DFT results

solid Ru(C5Me5)(C6H9O) (C6H9O has SMILES C=C(C)C=C(C)[O-]), molecules packed in space group P212121, Z(primitive) = 4
functional: rev-vdW-DF2
d_avg(Ru–O): 2.180 Å
d_avg(Ru–C): 2.183 Å
min. intermol. O-H dist.: 2.38 Å
minimum intermolecular H–H distance: 2.18 Å
min. intermol. C-H dist.: 2.79 Å

solid Ru(C9H15O2)3 (C9H15O2 has SMILES CCCCC(C(C)=O)=C(C)[O-]), hypothetical P-1 molecular crystal with 2 formula units in the primitive cell, packing taken from the Co analog
functional: rev-vdW-DF2
d_avg(Ru–O): 1.995 Å
min. intermol. O-H dist.: 2.31 Å
minimum intermolecular H–H distance: 2.18 Å
min. intermol. C-H dist.: 2.79 Å
min. intermol. Ru-C dist.: 4.36 Å